DFT results

LuRuZn2 (#139) was studied in GGA-PBEsol, where its mean ρ0 × λ over crystal directions equals 12.91 10⁻¹⁶ Ω m², its ab-plane ρ × λ equals 12.60 10⁻¹⁶ Ω m², its bulk resistivity × MFP, c direction equals 13.59 10⁻¹⁶ Ω m², its νH equals 0.349, its speed of sound (longitudinal, polycrystalline) equals 4.187 km s⁻¹ and its speed of sound (shear waves, polycrystal) equals 2.015 km s⁻¹.
Within GGA-PBEsol, MgPdZn2 (#139) is found to have a mean ρ0 × λ over crystal directions of 12.04 10⁻¹⁶ Ω m², an ab-plane ρ × λ of 10.56 10⁻¹⁶ Ω m², a bulk resistivity × MFP, c direction of 16.77 10⁻¹⁶ Ω m² and a νH of 0.325.
Within GGA-PBEsol, SrZrPt2 (P4/mmm) is found to have a mean ρ0 × λ over crystal directions of 14.19 10⁻¹⁶ Ω m², an ab-plane ρ × λ of 13.03 10⁻¹⁶ Ω m², a bulk resistivity × MFP, c direction of 17.24 10⁻¹⁶ Ω m², a νH of 0.328, a speed of sound (longitudinal, polycrystalline) of 3.654 km s⁻¹ and a speed of sound (shear waves, polycrystal) of 1.849 km s⁻¹.
Within GGA-PBEsol, Ti2WIn (#123) is found to have a mean ρ0 × λ over crystal directions of 13.56 10⁻¹⁶ Ω m², an ab-plane ρ × λ of 13.32 10⁻¹⁶ Ω m², a bulk resistivity × MFP, c direction of 14.08 10⁻¹⁶ Ω m², a νH of 0.290, a speed of sound (longitudinal, polycrystalline) of 5.003 km s⁻¹ and a speed of sound (shear waves, polycrystal) of 2.722 km s⁻¹.
TaPd (P4/mmm) was studied in GGA-PBEsol, where its mean ρ0 × λ over crystal directions equals 7.250 10⁻¹⁶ Ω m², its ab-plane ρ × λ equals 7.072 10⁻¹⁶ Ω m², its bulk resistivity × MFP, c direction equals 7.635 10⁻¹⁶ Ω m², its νH equals 0.332, its speed of sound (longitudinal, polycrystalline) equals 4.779 km s⁻¹ and its speed of sound (shear waves, polycrystal) equals 2.396 km s⁻¹.
Within GGA-PBEsol, TaRh2Al (#139) is found to have a mean ρ0 × λ over crystal directions of 18.08 10⁻¹⁶ Ω m², an ab-plane ρ × λ of 23.13 10⁻¹⁶ Ω m², a bulk resistivity × MFP, c direction of 12.58 10⁻¹⁶ Ω m², a νH of 0.346, a speed of sound (longitudinal, polycrystalline) of 5.439 km s⁻¹ and a speed of sound (shear waves, polycrystal) of 2.640 km s⁻¹.
Within GGA-PBEsol, SnNiSb (#216) is found to have a mean ρ0 × λ over crystal directions of 9.209 10⁻¹⁶ Ω m².
Within GGA-PBEsol, YOs (#194) is found to have a mean ρ0 × λ over crystal directions of 14.88 10⁻¹⁶ Ω m², an ab-plane ρ × λ of 43.43 10⁻¹⁶ Ω m², a bulk resistivity × MFP, c direction of 6.428 10⁻¹⁶ Ω m², a νH of 0.326, a speed of sound (longitudinal, polycrystalline) of 4.315 km s⁻¹ and a speed of sound (shear waves, polycrystal) of 2.195 km s⁻¹.
Within GGA-PBEsol, Rh2PtIn (#123) is found to have a mean ρ0 × λ over crystal directions of 8.448 10⁻¹⁶ Ω m², an ab-plane ρ × λ of 8.640 10⁻¹⁶ Ω m², a bulk resistivity × MFP, c direction of 8.090 10⁻¹⁶ Ω m², a νH of 0.335, a speed of sound (longitudinal, polycrystalline) of 4.886 km s⁻¹ and a speed of sound (shear waves, polycrystal) of 2.436 km s⁻¹.
Within GGA-PBEsol, ZrWMo (#107) is found to have a mean ρ0 × λ over crystal directions of 8.443 10⁻¹⁶ Ω m², an ab-plane ρ × λ of 6.835 10⁻¹⁶ Ω m², a bulk resistivity × MFP, c direction of 15.95 10⁻¹⁶ Ω m², a νH of 0.304, a speed of sound (longitudinal, polycrystalline) of 5.190 km s⁻¹ and a speed of sound (shear waves, polycrystal) of 2.756 km s⁻¹.
Y2AgC (#166) was studied in GGA-PBEsol, where its mean ρ0 × λ over crystal directions equals 12.94 10⁻¹⁶ Ω m², its ab-plane ρ × λ equals 10.77 10⁻¹⁶ Ω m², its bulk resistivity × MFP, c direction equals 21.73 10⁻¹⁶ Ω m², its νH equals 0.305, its speed of sound (longitudinal, polycrystalline) equals 4.560 km s⁻¹ and its speed of sound (shear waves, polycrystal) equals 2.414 km s⁻¹.
Within GGA-PBEsol, Ti2BTe (#166) is found to have a mean ρ0 × λ over crystal directions of 12.65 10⁻¹⁶ Ω m², an ab-plane ρ × λ of 9.372 10⁻¹⁶ Ω m², a bulk resistivity × MFP, c direction of 42.06 10⁻¹⁶ Ω m², a νH of 0.246, a speed of sound (longitudinal, polycrystalline) of 6.171 km s⁻¹ and a speed of sound (shear waves, polycrystal) of 3.582 km s⁻¹.